Sn3ZnPt4Ca2 (space group P-4m2), neutral Pt interstitial (Pt_i), 30-atom supercell
functional: HISS
electronic density of states near the Fermi level (within about 0.4 eV): 0.362 states/eV per atom

ordered In0.875Al0.125 (space group Fm-3m), Tl at the In position (TlIn) (next to 12 In), sublattice concentration 1/28
functional: HSE06
remark: doubtful
electronic density of states near the Fermi level (within about 0.4 eV): 0.539 states/eV per atom

LaNi2Ag3 (space group P6/mmm), Al substituting for Ni, 1 in 12
functional: r2SCAN
electronic density of states near the Fermi level (within about 0.4 eV): 0.555 states/eV per atom

Zn4Ni4Co4Ti3Zr (space group I222)
functional: r2SCAN
electronic density of states near the Fermi level (within about 0.4 eV): 0.588 states/eV per atom

Al4CuNi2Pt (space group P4mm)
functional: r2SCAN+SOC
electronic density of states near the Fermi level (within about 0.4 eV): 0.334 states/eV per atom

PtCoZr2 (space group Pmc2_1)
functional: HSE03
electronic density of states near the Fermi level (within about 0.4 eV): 0.606 states/eV per atom

Ni4TiMg (space group F-43m), neutral Mg vacancy (VMg), 24-atom supercell
functional: PBEsol
electronic density of states near the Fermi level (within about 0.4 eV): 0.875 states/eV per atom

CuAg2Mg4 (space group R-3m), Ca at the Mg position (CaMg) (11-fold site), sublattice concentration 1/16
functional: MS1
electronic density of states near the Fermi level (within about 0.4 eV): 0.335 states/eV per atom

W2Ta (space group I4/mmm), vanadium at the W position, sublattice concentration 1/18
functional: HISS
electronic density of states near the Fermi level (within about 0.4 eV): 0.459 states/eV per atom

Ni3IrSc2 (space group R-3m), Lu at the Sc position (LuSc), sublattice concentration 1/8
functional: PBEsol
electronic density of states near the Fermi level (within about 0.4 eV): 0.883 states/eV per atom

NiIr (space group R-3m)
functional: PBEsol
electronic density of states near the Fermi level (within about 0.4 eV): 1.529 states/eV per atom

Al4CuCo (space group P3m1), neutral Al vacancy (VAl) (next to 12 Al), 24-atom supercell
functional: PBEsol
electronic density of states near the Fermi level (within about 0.4 eV): 0.505 states/eV per atom
electron spin polarization in an energy window around EF: -18.14 %
highest spin magnetic moment among all atomic sites: 0.688 μB

SnIn2Zr5 (space group I4/mcm), Ge at the In position (GeIn), sublattice concentration 1/8
functional: HSE06
electronic density of states near the Fermi level (within about 0.4 eV): 0.755 states/eV per atom

CaPd2Au10 (space group P-1), neutral Au vacancy (14-fold site), 26-atom cell
functional: PBEsol
electronic density of states near the Fermi level (within about 0.4 eV): 0.354 states/eV per atom

Mo5Ti3 (space group Im-3m)
functional: LDA (VWN)
electronic density of states near the Fermi level (within about 0.4 eV): 1.210 states/eV per atom

GaTa3C (space group Cmcm)
functional: GAM
electronic density of states near the Fermi level (within about 0.4 eV): 0.375 states/eV per atom